Crystal  Symmetry  Case  Method  Remark  Result
gaseous SiH3(hmds)  -  name: (bis(trimethylsilyl)amino)silane  G0W0@ωB97X-D3(BJ)//ωB97X-D3(BJ)  -  ionisation energy of occupied level 1, counted from the highest, degenerate levels grouped 9.2 eV; ionisation energy of occupied level 2, counted from the highest, degenerate levels grouped 10.8 eV; ionisation energy of occupied level 3, counted from the highest, degenerate levels grouped 11.5 eV; ionisation energy of occupied level 4, counted from the highest, degenerate levels grouped 11.6 eV; ionisation energy of occupied level 5, counted from the highest, degenerate levels grouped 12.4 eV; ionisation energy of occupied level 6, counted from the highest, degenerate levels grouped 12.6 eV
thermal ALD of platinum on the (111) surface of Pt from trimethyl(cyclopentadienyl)platinum(IV) and then HCOOH  -  doses: 10 Pa for 2 s then 100 Pa for 10 s, with 5 s purges  a mean-field microkinetic model on optB88-vdW//rev-vdW-DF2 (worse than guessing on published processes)  this model missed its lab check; the precursor already loosens a ligand as it lands; the model has no sink for the precursor's carbon, so any that stays limits growth; no growth of Pt, with solid C favoured; that may be false, as this functional puts deposition too far uphill  net growth per cycle of platinum at a deposition temperature of 100 °C 0.00 atoms/nm²; net growth per cycle of platinum at a deposition temperature of 200 °C 0.00 atoms/nm²; net growth per cycle of platinum at a deposition temperature of 300 °C 0.00 atoms/nm²; net growth per cycle of platinum at a deposition temperature of 400 °C 0.00 atoms/nm²
monoclinic HfO2  P21/c  C on O's site next to Sc on Hf's site, charge 0, spin 1/2, on the O site with 3 Hf at a mean 2.08 Å, about C1 symmetry, nucleus: O with 4 Hf at 2.16 to 2.24 Å, 2.64 Å from the atom with the most spin  r2SCAN on HSE06 geometries  -  ¹⁷O NQCC -1.04 MHz; net spin within the atom's Voronoi cell 0.030 electrons
NbP  I41md  free-standing 0.66 nm thick (112) film, 6 atomic layers, unlike faces with the top one Nb-terminated, with 3.4 F atoms/nm² adsorbed in an ordered layer on the top face  PBEsol + non-self-consistent spin-orbit coupling on rescaled r2SCAN geometries  functionals differ widely on its moments  density of states at the Fermi energy per conductor atom 0.750 states/(eV atom)
wurtzite AlN  P6₃mc, No. 186  antimony at the nitrogen position (Sb_N), spin-polarized, total moment 3 μB at charge state +3 and 2 μB at charge state +2  DD-r2SCAN  the spin is unsure; such values missed their lab check  Franck–Condon shift d_FC in charge state +3, from the geometry of charge state +2 0.68 eV; Huang–Rhys factor for lattice relaxation after the charge-state change +2 → +3, evaluated in charge state +3 13; ħω_eff, charge state q = +3, along the +3/+2 configuration coordinate 41 meV; Franck–Condon shift d_FC in charge state +2, from the geometry of charge state +3 0.73 eV; Huang–Rhys factor for lattice relaxation after the charge-state change +3 → +2, evaluated in charge state +2 14; ħω_eff, charge state q = +2, along the +3/+2 configuration coordinate 44 meV
a-GaZnO (Ga:Zn = 5:1)  -  O atom (neighbours Ga at 1.80 Å (which has 4 O), Ga at 1.82 Å (5 O), Zn at 2.09 Å (5 O); 3.04 Å from the defect) at an O vacancy (charge +2; the missing O was bonded to 3 Ga; nearest metals Ga at 2.6 Å, Ga at 2.7 Å, Ga at 2.8 Å, Ga at 3.0 Å and Ga at 3.4 Å), broadened by 1 eV, energy scale aligned to the experimental peak of ZnO  r2SCAN with a full core hole  not checked against measurements; a learned potential made the glass  oxygen K-edge photoabsorption cross section at peak 1 of 2 1.06 Mb; maximum cross-section σ_max of O K-edge absorption peak 2 of 2 0.84 Mb
the reaction CH3CH(CH3)OH* → CH3C(CH3)OH* + H* on Ru(0001) precovered with 2.9 CH2CHCH2 per nm²  -  1.02 nm² cell  r2SCAN+rVV10//rev-vdW-DF2  the same calculation in rev-vdW-DF2 missed its lab check on clean surfaces' barriers; it binds differently on the clean surface  E_TS(covered) − E_TS(clean), both relative to the gas phase 0.43 eV
amorphous mixed oxide of indium, gallium and zinc in the atomic proportions 1:2:1  -  Ga atom (bonded to 5 O at 1.84 to 1.94 Å), pristine, quenched model 6  r2SCAN with semicore states  such values missed their lab check; a learned potential made the glass  ⁷¹Ga quadrupole coupling C_Q (eQV_zz/h) 8.6 MHz
gas-phase ion-pair formation e⁻ + ScCl2(OtBu) → ScCl(OtBu)⁺ + Cl⁻ + e⁻  -  -  PBE0-D3(BJ)//ωB97X-D3(BJ)  not checked against measurements  thermodynamic threshold energy at 0 K 7.84 eV
C₂SiTi₃  P6₃/mmc, No. 194  hydrogen trapped by the titanium vacancy, energetically most favorable Ti site, H adjacent to 3 Ti, one Si atom leaving its site to form the antisite Si_Ti  r2SCAN meta-GGA  -  lowest of the three local vibrational mode energies of H (host atoms fixed) 124 meV; second-lowest of the three local vibrational mode energies of H (host atoms fixed) 141 meV; energy of the highest of the three local vibrational modes of H in a frozen host lattice 143 meV
F out-diffusion at the Si/Ti-terminated Ti₅Si₃(0001) surface  -  absorbed F (up to 2.15 Å deep) to adsorbed, each in its lowest-energy site, 2.1 atoms/nm²  rev-vdW-DF2 + harmonic transition-state theory  not checked against measurements; not fully relaxed  decimal logarithm of the rate constant k in reciprocal seconds at 200 °C 6.8; decimal logarithm of the rate constant k in reciprocal seconds at 300 °C 7.8; decimal logarithm of the rate constant k in reciprocal seconds at 400 °C 8.5
dissociation of Mo(NH₃)Br₃* into MoBr₃* and NH₃* on Mo/N-terminated β-Mo₂N(001)  -  -  harmonic transition-state theory on RPBE//rev-vdW-DF2  the barrier may be far too high, as the path may not begin at the reactant's lowest pose; a reactant or product has no intact minimum; further bonds break past the saddle  log10(k_f/s⁻¹) at 200 °C 7.1; log10(k_f/s⁻¹) at 300 °C 8.1; log10(k_f/s⁻¹) at 400 °C 8.8